First-principles data

We ran r2SCAN on TiCoIrPd intermetallic [No. 47] and found that its largest local moment is 1.83 Bohr magnetons, its spontaneous magnetization is 0.35 T, its magnitude of the spin polarization at the Fermi level is 48 % and its energy of the lowest non-ferromagnetic order relative to the ferromagnetic state is 26 meV per magnetic atom. When CsNi₃Se₂S₂ [No. 164] is calculated with PBE, the largest local moment is 0.16 Bohr magnetons, the spontaneous magnetization is 0.04 T, the magnitude of the spin polarization at the Fermi level is 57 % and the energy of the lowest non-ferromagnetic order relative to the ferromagnetic state is 0.0 meV per magnetic atom.